First-principles data

- HfTiTe4 (P-3m1), neutral Hf vacancy, 36-atom cell, from the pure elements: rev-vdW-DF2 defect formation enthalpy ΔHf 4.30 eV
- BiCl6Cu2K (P-1, No. 2), neutral chlorine-site vacancy, 30-atom simulation cell, with respect to the elemental phases: hybrid DFT (HSE06) (remark: doubtful: it includes the strain energy of another functional's geometry) defect formation enthalpy ΔHf 2.74 eV
- AlCo2Ge (P4/mmm, No. 123), neutral germanium-site vacancy, 32-atom simulation cell, with respect to the elemental phases: SevenNet-0 (machine-learned potential) (remark: doubtful: it relaxed to a cell whose proportions differ from the given one's by over 8%) defect formation enthalpy ΔHf 1.02 eV
- Ba4BrHN2 (R-3m, No. 166), neutral hydrogen-site vacancy, 32-atom simulation cell, with respect to the elemental phases: r2SCAN+D3(BJ)-ATM defect formation enthalpy ΔHf 1.10 eV